First-principles data

FeNbSe3 (P21/m, monoclinic) by HSE06 hybrid DFT => theoretical VBM–CBM gap 0.00 eV
RaMgAs2 (Fmm2) by HSE06 hybrid DFT => theoretical VBM–CBM gap 0.00 eV
TmCoGa5 (P4/mmm, tetragonal) by r2SCAN meta-GGA (remark: 4f levels left out) => theoretical VBM–CBM gap 0.00 eV
sodium dithionate (P-31m, trigonal) by HSE06 hybrid DFT => theoretical VBM–CBM gap 6.53 eV